{"compound": "BaFeRhAs2(100) slab", "space_group": "I-4m2, No. 119", "system": "4.0 Å film", "method": "r2SCAN", "largest spin moment on one atom [μB]": 2.751}
{"compound": "Zr8N2O3", "space_group": "C2/m", "system": "(110) surface, 11.0 Å film", "method": "HSE03", "density of states within about 0.2 eV of the Fermi level [states/eV per atom]": 0.521}
{"compound": "MgCd3ZnTe5", "space_group": "R3m, No. 160", "method": "LDA", "remark": "doubtful: it includes the strain energy of another functional's geometry", "formation energy [eV per atom]": -0.36}
{"compound": "Ru(0001) slab", "space_group": "R-3m, No. 166", "system": "10.7 Å film", "method": "HISS", "calculated band gap [eV]": 0.00, "measured": "bulk Ru (phase not stated): band gap 0 eV (a metal, no gap)"}
{"compound": "TiTa3Co8", "space_group": "P-4m2", "system": "neutral Ti-on-Ta antisite (next to 12 Co and 4 Ta), 24-atom cell, from the pure elements", "method": "PBEsol", "formation energy [eV]": -0.26}
{"compound": "Au4CuGa", "system": "thin (010)-oriented layer, about 11 Å thick ({001} on the underlying tetragonal axes)", "method": "HSEsol", "density of states within about 0.2 eV of the Fermi level [states/eV per atom]": 0.285}
{"compound": "InGa3P3Sb", "space_group": "P3m1, No. 156", "method": "PET-OMat-S (machine-learned potential)", "volume [Å³ per atom]": 24.4}
{"compound": "Sn2S3Te", "space_group": "P3m1, No. 156", "method": "r2SCAN+D3(BJ)+SOC", "density of states within about 0.4 eV of the Fermi level [states/eV per atom]": 0.209}